Computed values

Q: What does PBE give for a BaSrBiCl(110) slab (P4/mmm) (13.2 Å film)?
A: The calculated minimum vertical band gap is 0.277 eV.

Task: estimate the r2SCAN result for Ga substituting for Ge in MgCoGeO4 (Imma) (1 in 4) (remark: doubtful).
Answer: M_tot per cell 0.000 μ_B and maximum local spin moment 2.555 μ_B

Task: estimate the MACE-MPA-0+D3(BJ) (machine-learned potential) result for a neutral H interstitial defect in CdI2-type hafnium disulfide (27-atom cell, S-rich).
Answer: defect formation energy 0.26 eV

Task: estimate the rSCAN result for a neutral O interstitial defect in MoSeTe (P-3m1) (24-atom cell).
Answer: calculated largest energy gap near the Fermi level 0.204 eV and calculated energy separation between the highest filled and lowest empty states 0.204 eV

Q: What does PBE+D3 give for an AuCuAl4(100) slab (I422) (12.3 Å film)?
A: The E_vac − EF is 4.29 eV.

Q: What does MACE-MPA-0+D3(BJ) (machine-learned potential) give for Al4As3PO16 (I-4)?
A: The atomic volume is 16.2 Å3/atom.

Q: What does LDA give for the (10-10) surface of wurtzite MgSe (P63mc) (14.6 Å film)?
A: The IP is 6.45 eV.

Task: estimate the r2SCAN result for Lu2AlGaB8 (Amm2).
Answer: max. Γ phonon freq. (computed cell) 980.2 1/cm and formation energy referenced to the Cmmm phases of LuAlB4 and LuGaB4 1.425 meV atom⁻¹

Q: What does PBEsol give for a neutral Zn vacancy in Mn2ZnTe3 (P-3m1) (24-atom cell, from the pure elements)?
A: The defect formation energy is -0.28 eV.

Task: estimate the PBEsol result for a BaSrRuO4(100) slab (I4mm) (9.7 Å film).
Answer: average DOS within approximately ±0.2 eV of the Fermi level 0.687 states/eV per atom

Q: What does r2SCAN give for a Si5CGe4(11-20) slab (R3m) (5.6 Å film)?
A: The E_vac − EF is 4.85 eV.

Q: What does PBEsol give for a bismuth oxyselenide(101) slab (I4/mmm) (3.7 Å film)?
A: The E_surf is 0.43 J/m2.

Task: estimate the r²SCANh result for ilmenite-type sodium niobate.
Answer: calculated electronic band gap 5.29 eV
In experiments on NaNbO3 (Pbcm), the band gap is 3.4 eV (photoconductivity).

Q: What does r²SCAN+D4 give for a 2D sheet of In2SeS (P-3m1) (2 layers)?
A: The electron affinity χ is 4.65 eV.

Q: What does PBE+D3(BJ) give for Bi2Sb4Te9 (C2/m)?
A: The heat of formation is -0.16 eV per atom.

Task: estimate the PBEsol result for a neutral Hf vacancy (site 2 of 2) in Hf3ZrO8 (Pmm2) (24-atom cell).
Answer: maximum local spin moment 0.434 μ_B

Task: estimate the LDA result for WMoS3Se (P3m1).
Answer: calculated largest energy gap near the Fermi level 0.719 eV and calculated energy separation between the highest filled and lowest empty states 0.719 eV

Q: What does PBEsol give for ScInN2 (Pmm2)?
A: The calculated largest energy gap near the Fermi level is 1.365 eV and the calculated energy separation between the highest filled and lowest empty states is 1.365 eV.

Task: estimate the PBE result for the (010) facet of sinoite (disilicon dinitride oxide) (8.3 Å film).
Answer: IP 6.53 eV

Q: What does LDA give for a neutral N interstitial in MoN (P63/mmc) (32-atom cell, N-rich)?
A: The defect formation energy is 2.79 eV.

Task: estimate the PBE result for Mg4Sn3SiN8 (R3m) (remark: doubtful).
Answer: elastic constant C44 47.56 GPa, ν (Hill average) 0.292, longitudinal sound velocity vl (polycrystalline) 6.588 km/s, transverse elastic wave velocity in the polycrystal 3.571 km/s and Debye temperature (elastic) 497.3 K

Task: estimate the PBEsol result for a neutral Pt-on-Zr antisite defect in ZrTiPt2Sn2 (R3m) (24-atom cell).
Answer: calculated largest energy gap near the Fermi level 0.393 eV and calculated energy separation between the highest filled and lowest empty states 0.000 eV

Q: What does r2SCAN give for a neutral Mg vacancy in MgCd2ZnTe4 (I-4) (32-atom cell) (remark: doubtful: the moment doesn't fit the electron count, so bands are partly filled on this k-mesh)?
A: The M_tot per cell is 0.558 μ_B and the maximum local spin moment is 0.050 μ_B.

Task: estimate the PBE result for a neutral C-on-N antisite defect (next to 3 Nb and 3 W) in NbW2CN2 (P3m1) (24-atom cell).
Answer: average displacement of first-nearest-neighbor atoms away from the defect site -0.006 Å and largest atomic shift in the host crystal 0.011 Å

Q: What does SevenNet-l3i5+D3(BJ) (machine-learned potential) give for a neutral F vacancy in lithium hexafluorophosphate (R-3) (under +3% of biaxial strain in the (0001) plane (on the ordered crystal's own axes), 32-atom cell, from the pure elements)?
A: The defect formation energy is 4.07 eV.

Q: What does PBEsol give for an In3PAsSb(100) slab (Imm2) (6.5 Å film)?
A: The IP is 4.69 eV.

Q: What does PET-OMAD-S+D3(BJ) (machine-learned potential) give for a 2D sheet of InGaS2 (R3m) (3 layers)?
A: The cleavage energy is 0.49 J/m2.

Task: estimate the PBE result for TiMoSi2 (Pmn21).
Answer: atomic volume 14.6 Å3/atom

Task: estimate the PBEsol result for a HfTiSi2(010) slab (Pmc2_1) (5.1 Å film).
Answer: average nearest-neighbor distance 2.503 Å, height difference between the highest and lowest nuclei in the film 4.257 Å and shortest interatomic distance 2.384 Å

Task: estimate the MACE-MPA-0+D3(BJ) (machine-learned potential) result for MgCdCl4 (C2/m) (remark: without LO-TO splitting).
Answer: highest-frequency Γ mode without LO–TO splitting 286 1/cm

Task: estimate the PBEsol result for Zn2SeTe (P3m1).
Answer: unit-cell edge length a 4.135 Å and c 6.796 Å

Q: What does PBEsol give for RuCoAl (I4mm)?
A: The net spin moment is 0.68 μ_B/atom.